First-principles data

HSE06 run on zinc-blende gallium monoarsenide, magnesium-for-gallium substitution, in the q = -1 charge state finished: distance from Mg to As (the 4 nearest As) = 2.53 Å, stretching force constant between Mg and As (the 4 nearest As) = 5.4 eV/Å²